Computed values

Compound	Space group	Case	Theory	Result
WSi₂Ru	Fm3̄m	-	PBEsol	lowest optical phonon at the zone centre (negative if imaginary) 115.6 cm⁻¹
zinc-blende cadmium telluride	F4̄3m	-1.5% biaxial strain in the (110) plane, other dimensions held	PBEsol	mean distance to the nearest neighbour 2.785 Å; shortest distance from Cd to its first shell of neighbours 2.785 Å; longest distance from Cd to its first shell of neighbours 2.789 Å